First-principles data

Within optB88-vdW//rev-vdW-DF2, an adlayer of atomic N on Si-terminated CoSi2(111) (1.12 nm² cell) (remark: not checked against measurements; the surface itself rearranges; may be far too high, as forms that rebuild the surface were set aside) is found to have an E_form per adsorbate (mean, 13.5 nm⁻², N2(g) reference) of -0.36 eV.
an adlayer of atomic C on Al/Ir-terminated IrAl(110) (1.02 nm² cell) was studied in rev-vdW-DF2 (remark: not checked against measurements; the surface itself rearranges; at best metastable in rev-vdW-DF2; may be far too high, as forms that rebuild the surface were set aside), where its mean formation energy per adsorbate at 9.8 per nm², against CH4(g) and H2(g) equals 3.12 eV.